First-principles data

LDA predicts that monoclinic BeZnI₂Br₂ (space group C2) (remark: doubtful: it includes the strain energy of another functional's geometry) has a mixing enthalpy with respect to I222 BeZnI₄ and I222 BeZnBr₄ of 6.651 meV per atom.